First-principles data

Task: estimate the PBE0-D3(BJ)//ωB97X-D3(BJ) result for gaseous SCl3 (name: sulfur trichloride) (remark: this method's mean absolute error is over its lab check's limit).
Answer: adiabatic electron affinity EA_ad 3.74 eV

Task: estimate the CCSD(T)//ωB97X-D3(BJ) result for gaseous CH2FO (name: fluoromethoxy radical).
Answer: adiabatic electron affinity EA_ad 2.52 eV

Task: estimate the ωB97M-V//ωB97X-D3(BJ) result for gaseous BF2Br (name: bromodifluoroborane) (remark: not checked against measurements; the ion is at best metastable).
Answer: adiabatic electron affinity EA_ad -0.04 eV and vertical electron detachment energy of the anion 1.66 eV

Task: estimate the ωB97M-V//ωB97X-D3(BJ) result for gaseous TiF3(CO) (name: carbonyltrifluorotitanium) (remark: not checked against measurements).
Answer: adiabatic electron affinity EA_ad 1.80 eV

Task: estimate the B2GP-PLYP-D3(BJ)//ωB97X-D3(BJ) result for gaseous Al(O2CH)3 (name: tris(formato)aluminium) (remark: not checked against measurements; the ion is at best metastable).
Answer: adiabatic electron affinity (anion optimises to a rearranged structure) -0.03 eV and vertical detachment energy (VDE) of the structurally rearranged anion 2.47 eV

Task: estimate the ωB97M-V//ωB97X-D3(BJ) result for gaseous BMe(NEt2) (name: (diethylamido)(methyl)boron) (remark: not checked against measurements; more diffuse functions might bind the anion more; the ion is at best metastable).
Answer: adiabatic electron affinity EA_ad -0.05 eV and vertical electron detachment energy of the anion 0.17 eV

Task: estimate the ωB97M-V//ωB97X-D3(BJ) result for gaseous ZrCl(OiPr) (name: chloro(isopropoxo)zirconium) (remark: not checked against measurements; a ground state's spin is unsure).
Answer: adiabatic electron affinity EA_ad 1.14 eV

Q: What does r2SCAN-D4//ωB97X-D3(BJ) give for gaseous CuCl(NCMe) (name: (acetonitrile)chlorocopper) (remark: not checked against measurements)?
A: The adiabatic electron affinity EA_ad is 0.54 eV and the vertical electron detachment energy of the anion is 1.45 eV.

Task: estimate the B2GP-PLYP-D3(BJ)//ωB97X-D3(BJ) result for gaseous Si(vinyl)F3 (name: trifluoro(vinyl)silane) (remark: not checked against measurements; the ion is at best metastable; a dipole-bound anion wouldn't show in this basis).
Answer: adiabatic electron affinity EA_ad -0.16 eV

Q: What does PBE0-D3(BJ)//ωB97X-D3(BJ) give for gaseous WOI (name: iodooxotungsten) (remark: not checked against measurements; a ground state's spin is unsure)?
A: The adiabatic electron affinity EA_ad is 1.70 eV.

Task: estimate the CCSD(T)//ωB97X-D3(BJ) result for gaseous Ti(OMe)3 (name: trimethoxotitanium) (remark: not checked against measurements; more diffuse functions might bind the anion more).
Answer: adiabatic electron affinity EA_ad 0.12 eV and vertical electron detachment energy of the anion 0.24 eV

Task: estimate the r2SCAN-D4//ωB97X-D3(BJ) result for gaseous InMe(AsH3) (name: (arsine)(methyl)indium) (remark: not checked against measurements; more diffuse functions might bind the anion more).
Answer: adiabatic electron affinity EA_ad 0.35 eV and vertical electron detachment energy of the anion 0.40 eV